Zr6Co23 in Fm-3m was studied in r²SCAN+rVV10, where its total magnetic moment per atom equals 1.14 μB per atom.
Within r2SCAN meta-GGA, tetragonal Hf1 Ir2 in I4_1/amd is found to have a total magnetic moment per atom of 0.00 μB per atom.
Hg3Se2S in Imm2 was studied in r²SCAN+rVV10, where its total magnetic moment per atom equals 0.00 μB per atom.
Fe4AlSi3 in P4/mmm was studied in r2SCAN meta-GGA, where its total magnetic moment per atom equals 0.00 μB per atom.
Within HSE06+D3, AgInTe2 chalcopyrite is found to have a total magnetic moment per atom of 0.00 μB per atom.
Nb8Re in I4/mmm was studied in r2SCAN meta-GGA, where its total magnetic moment per atom equals 0.00 μB per atom.
Within r2SCAN meta-GGA, C5N6 in P3221 is found to have a total magnetic moment per atom of 0.00 μB per atom.
hexagonal In1 S1 in P6_3/mmc was studied in vdW-DF3-opt2, where its total magnetic moment per atom equals 0.00 μB per atom.
Within r2SCAN meta-GGA, orthorhombic ordered Mg0.2Zn0.8O in Cmc2_1 is found to have a total magnetic moment per atom of 0.00 μB per atom.
Within r²SCAN+rVV10, Li2PdSn in Fm-3m is found to have a total magnetic moment per atom of 0.00 μB per atom.
Within HSE06 hybrid DFT, rhombohedral Ir1 O6 Sc3 in R-3 is found to have a total magnetic moment per atom of 0.00 μB per atom.
Within r2SCAN meta-GGA, monoclinic Al2 S1 Zr4 in C2/m is found to have a total magnetic moment per atom of 0.00 μB per atom.
orthorhombic Ag3 Cd1 Sr4 in Pmm2 was studied in r2SCAN meta-GGA, where its total magnetic moment per atom equals 0.00 μB per atom.
rhombohedral Al1 Si1 Te1 in R-3m was studied in r²SCAN+rVV10, where its total magnetic moment per atom equals 0.00 μB per atom.
C15 LaPt2 was studied in r2SCAN meta-GGA, where its total magnetic moment per atom equals 0.00 μB per atom.
Within r²SCAN+rVV10, tetragonal Ag2 Be1 Si1 Te4 in I-4 is found to have a total magnetic moment per atom of 0.00 μB per atom.